a-HfO<sub>2</sub> (6.7 OH/nm²), C atom (bonded to 2 H and O, and to O of the surface) of intact adsorbed HCHO, surface coverage 0.84 nm⁻² by PBEsol ΔSCF on r2SCAN+rVV10 geometries (remark: its lab check passed, but had no case like this; one small patch, and a learned potential made the glass; at best metastable, as a reacted form is lower; a bond of the surface opens) => E<sub>B</sub>(C 1s) (adsorbate-free surface E<sub>vac</sub> = 0, calibrated to one experimental line) 292.96 eV
amorphous In-Ga oxide (In:Ga = 1:1), In atom (bonded to 5 O; 3.58 Å from the defect) at interstitial H (charge +1; as a hydroxyl; nearest metals Ga at 2.5 Å, In at 2.7 Å, In at 2.7 Å, Ga at 2.8 Å and In at 3.1 Å) by LAK on r2SCAN geometries (remark: such values missed their lab check, which had only other elements; a learned potential made the glass) => ¹¹⁵In nuclear quadrupole coupling constant (C_Q) 307 MHz
the transition state of the gas-phase ligand exchange Ru(CH3)2Cl2 + Al(CH3)3 → Ru(CH3)3Cl + Al(CH3)2Cl, triplet path, step 2 of 2 by ωB97X-D3(BJ) => imaginary frequency magnitude 87 cm^-1, ruthenium–aluminum interatomic distance for the additional bond joining the reactants 2.53 Å, Mayer bond index of the additional Ru–Al bond joining the two reactants 0.30, ruthenium–carbon interatomic distance for the additional bond joining the reactants 2.59 Å, Mayer bond index of the additional Ru–C bond joining the two reactants 0.28, overall charge on the first reactant's atoms by Hirshfeld (stockholder) partitioning -0.06 e
the second transition state in the aqueous cleavage of the Mo-O bond of MoO2(OH)-OMoO2OH (a cluster model of MoO3) by F⁻, 2 further explicit waters, etchant at 1 mol/L, a path on which the metal first binds the new group; at this point: Mo-O breaks and H transfer by B3LYP-D4/C-PCM => Mo–O distance to the leaving group 2.583 Å, imaginary frequency magnitude 617 cm^-1
Ti2AlN (P63/mmc), O trapped at a vacancy of N, O next to 6 Ti by r²SCAN => shortest oxygen-titanium distance 2.11 Å, distance from O to the nearest ideal N lattice site (vacant) 0.00 Å
V_O–H pair near the SiO<sub>2</sub>/GaN heterointerface on the polar faces, SiO<sub>2</sub>/GaN interface #1 (Ga-polar, (0001)), 5.8 Å on the amorphous SiO<sub>2</sub> side by r²SCAN (remark: one site in one model; includes a wider rearrangement of the stack; not checked against measurements) => energy released on binding a free H atom, with the defect in charge state +1 both before and after 4.17 eV
gas-phase protolysis TaH2Cp2(OH) + H2O → TaHCp2(OH)2 + H2 by PW6B95-D3(BJ)//ωB97X-D3(BJ) (remark: the same calculation in ωB97M-V missed its lab check on transition metals' reaction enthalpies) => enthalpy change from reactants to products at 298 K -51.0 kJ/mol
amorphous GeSe network, reaction Ge-Se + H2O → Ge-OH + H-Se of one molecule with one Ge-Se bond, breaking one 2.52 Å bond, chosen for its low saddle-point energy, between an attacked Ge with 3 Se ligands and a leaving Se linking 2 Ge at an angle of 89° by rev-vdW-DF2 on r2SCAN+rVV10 geometries (remark: barely checked against measurements; a learned potential made the glass; probably about 0.2 eV too low, to judge by coupled cluster on molecules; the attacked bond doesn't fully break; a higher saddle may lie on the way) => E(TS) − E(free molecule) − E(empty glass) 0.49 eV, ΔE‡ relative to the molecule's lowest minimum beside the bond 0.84 eV
cubic Y<sub>2</sub>O<sub>3</sub>, interstitial platinum diffusion, path: the lowest for long-range travel, charge +2 by r²SCAN (remark: not checked against measurements) => activation energy for migration 1.44 eV
first intermediate in the aqueous cleavage of the Si-O bond of SiF3-OTi(OH)3 (a cluster model of a silicate of Ti) by HF, 3 further explicit waters, etchant at 1 mol/L, associative path; at this point: adduct by ωB97M-V/SMD//B3LYP-D4 => Wiberg bond order between the central Si and the leaving O 0.70, intrinsic atomic orbital partial charge on the central silicon atom 2.04 e, IAO partial charge of the leaving oxygen atom -0.85 e
cubic diamond (C), hafnium substitutional, charge +1, spin 1/2, about Cs symmetry, nucleus: C with 4 C at 1.51 to 1.55 Å, 2.22 Å from the atom with the most spin, mean of 2 alike by PBEsol on HSE06 geometries => ¹³C isotropic hyperfine parameter a<sub>iso</sub> 19.3 MHz, b(¹³C) (where A∥ = a + 2b) 4.05 MHz, Voronoi atomic spin population ρ 0.031 electrons
Be-doped m-Hf<sub>0.5</sub>Zr<sub>0.5</sub>O<sub>2</sub> (P21/c), 3.12 cat% Be, with 1.56% compensating O vacancies, in-plane cell vectors of the polar phase's (001) plane scaled by +2% biaxial strain, own orientation of lowest energy, one special quasi-random Zr<sub>16</sub>Hf<sub>15</sub>BeO<sub>63</sub> cell by r2SCAN+rVV10 (remark: not checked against measurements) => relative energy with respect to the ferroelectric Pca2_1 film -71.2 meV per formula unit